Simulation summary

cubic ScPt$_3$(100) deposited on cubic cesium lead bromide (100) was studied in r²SCAN+rVV10, where its minimum interfacial distance equals 2.67 Å and its dipole potential step across the interface equals -0.180 eV.
the trigonal magnesium bromide (0001)/hexagonal molybdenum diselenide (0001) interface was studied in r²SCAN+rVV10 with HSE06 band edges, where its valence band offset of MgBr$_2$ with respect to MoSe$_2$ equals -2.54 eV and its conduction band offset of MgBr$_2$ with respect to MoSe$_2$ equals 1.51 eV.
Within HSE06 with spin–orbit coupling, the interface of In$_{0.8125}$Ga$_{0.1875}$As with In$_{0.5}$Al$_{0.1875}$Ga$_{0.3125}$As$_{0.3125}$P$_{0.6875}$ grown on InP(001) is found to have a conduction band offset of In$_{0.5}$Al$_{0.1875}$Ga$_{0.3125}$As$_{0.3125}$P$_{0.6875}$ with respect to In$_{0.8125}$Ga$_{0.1875}$As of 0.621 eV, a valence band offset of In$_{0.8125}$Ga$_{0.1875}$As with respect to In$_{0.5}$Al$_{0.1875}$Ga$_{0.3125}$As$_{0.3125}$P$_{0.6875}$ of 0.344 eV, a theoretical bandgap of In$_{0.8125}$Ga$_{0.1875}$As of 0.421 eV and a theoretical bandgap of In$_{0.5}$Al$_{0.1875}$Ga$_{0.3125}$As$_{0.3125}$P$_{0.6875}$ of 1.39 eV.
titanium dioxide (101) [P4$_2$/mnm] deposited on orthorhombic chromium sulfide bromide (001) was studied in r²SCAN+rVV10, where its interface separation energy equals 0.330 J/m², its minimum interfacial distance equals 3.11 Å and its dipole potential step across the interface equals 0.718 eV.
bcc cesium(110) deposited on cubic hafnium dodecaboride (110) was studied in r²SCAN+rVV10, where its interface separation energy equals 1.30 J/m², its minimum interfacial distance equals 3.11 Å and its contact potential equals -3.09 eV.
Pt3Ge2 in Cmcm was studied in r²SCAN+rVV10, where its r2SCAN+rVV10 work of adhesion W$_{ad}$ with Cu(001) equals 2.90 J/m² and its wetting ratio with the copper (001) surface calculated using r2SCAN with the rVV10 van der Waals correction equals 0.71.
Within r²SCAN+rVV10, cubic boron phosphide (110) deposited on cubic cobalt aluminate (110) is found to have an interface separation energy of 1.89 J/m², a minimum interfacial distance of 1.44 Å and a dipole potential step across the interface of 0.504 eV.
Pm-3m RuAl(100) on P4/nmm ThOS(001) was studied in r²SCAN+rVV10, where its minimum interfacial distance equals 2.18 Å and its dipole potential step across the interface equals -0.583 eV.
Within r²SCAN+rVV10 with HSE06 band edges, P63/m Si3N4(10-10) on R-3m Sb2Te3(0001) is found to have a valence band offset of Si$_3$N$_4$ with respect to Sb$_2$Te$_3$ of -1.94 eV and a conduction band offset of Si$_3$N$_4$ with respect to Sb$_2$Te$_3$ of 3.63 eV.
the cubic potassium bromide (100)/hexagonal actinium bromide (11$\bar{2}$0) interface was studied in r²SCAN+rVV10 with HSE06 band edges, where its valence band offset of KBr with respect to AcBr$_3$ equals -0.181 eV and its conduction band offset of KBr with respect to AcBr$_3$ equals 0.406 eV.
Ti$_2$GaN in P4/nmm, tetragonal was studied in DFT-r2SCAN, where its theoretical density equals 5.75 g/cc, its ΔE vs. competing phases equals 209 meV atom⁻¹, its cohesive energy per atom equals 5.37 eV/atom and its total DOS at the Fermi energy equals 0.48 per eV per atom. Experiment gives Ti2GaN (hexagonal, P63/mmc) a density of 5.75 g/cm³ (from lattice parameters).
the cubic lithium bromide (100)/tetragonal calcium molybdate (001) interface was studied in r²SCAN+rVV10 with HSE06 band edges, where its valence band offset of LiBr with respect to CaMoO$_4$ equals 1.65 eV and its conduction band offset of LiBr with respect to CaMoO$_4$ equals 2.97 eV.
the zirconium silicon telluride/platinum diselenide monolayer contact was studied in r²SCAN+rVV10, where its unrelaxed work of adhesion equals 0.284 J/m², its monolayer–substrate separation equals 3.45 Å, its work function Φ of the contact equals 4.90 eV and its vacuum level shift on adding the 2D layer equals 0.171 eV.
Within r²SCAN+rVV10, Fm-3m Pt(110) on R-3m CuAlO2(01-12) (remark: this method failed a lab check: work of separation) is found to have an interface separation energy of 1.57 J/m².
Within r²SCAN+rVV10 with HSE06 band edges, a fcc silver(100) contact to cubic barium zirconate (100) (remark: this method failed a lab check: a barrier's change between two metals on one substrate) is found to have an E$_c$ − E$_F$ at the interface of 1.31 eV and an E$_F$ − E$_v$ at the interface of 3.37 eV.
rock-salt neodymium antimonide (100) deposited on cubic potassium chloride (100) was studied in r²SCAN+rVV10, where its minimum interfacial distance equals 3.14 Å and its dipole potential step across the interface equals 2.00 eV.
Pbam Ru5Si3(010) on Fm-3m MgO(100) was studied in r²SCAN+rVV10 with HSE06 band edges (remark: this method failed a lab check: a barrier's change between two metals on one substrate), where its E$_c$ − E$_F$ at the interface equals 3.17 eV and its E$_F$ − E$_v$ at the interface equals 3.52 eV.
Within r²SCAN+rVV10 with HSE06 band edges, I41/amd TiO2(112) on F-43m GaP(110), fit 2 is found to have a valence band offset of TiO$_2$ with respect to GaP of -3.01 eV and a conduction band offset of TiO$_2$ with respect to GaP of -1.63 eV.
MgVO2 in I41/amd was studied in DFT-HSE06, where its theoretical electronic band gap equals 2.86 eV.
orthorhombic Hf$_3$AlN(001) deposited on hexagonal gallium nitride (11$\bar{2}$0) was studied in r²SCAN+rVV10 (remark: this method failed a lab check: work of separation), where its interface separation energy equals 2.65 J/m².
cubic scandium monoselenide (100) deposited on hexagonal Ti$_2$GaC(0001) was studied in r²SCAN+rVV10, where its interface separation energy equals 2.59 J/m², its minimum interfacial distance equals 2.60 Å and its contact potential equals -1.76 eV.
the a-HfO$_2$/La$_3$Pt interface was studied in DFT-r2SCAN (remark: a learned potential made the glass; this method failed a lab check: effective work function on HfO₂), where its effective work function equals 3.30 eV.
The (0001) surface of CoRu$_7$ in P$\bar{6}$m2, hexagonal was studied in DFT-r2SCAN, where its surface energy σ equals 2.69 J/m².
Hf$_6$Al$_2$O in Fm$\bar{3}$m, cubic was studied in DFT-r2SCAN, where its first-stage gravimetric Mg uptake capacity equals 0.9 %.